First-principles data

- Ru(CH3C(CH2)CH3)Cl(CO)3(ad) → RuCl(CO)3(ad) + CH3C(CH2)CH3(ad) on RuAl(110) (Al/Ru termination): harmonic transition-state theory on optB88-vdW//rev-vdW-DF2 (remark: the same calculation in rev-vdW-DF2 missed its lab check on barriers; a ligand is bound by another atom than usual; the barrier may be far too high, as the path may not begin at the reactant's lowest pose) log10(kf/s⁻¹) at 200 °C 2.0, log10(kf/s⁻¹) at 300 °C 4.2, log10(kf/s⁻¹) at 400 °C 5.8
- reaction Rh(EtCp)(cod)* → Rh(cod)* + (EtCp)* on Rh(111) precovered with 5.7 CO per nm², 1.57 nm² cell, cod: 1,5-cyclooctadiene: harmonic transition-state theory on RPBE//rev-vdW-DF2 (remark: the saddle is mainly another motion than the bond's breaking; may be too fast, as any rise to the separated fragments isn't counted) log10(kf/s⁻¹) at 200 °C 10.2, log10(kf/s⁻¹) at 300 °C 10.6, log10(kf/s⁻¹) at 400 °C 10.9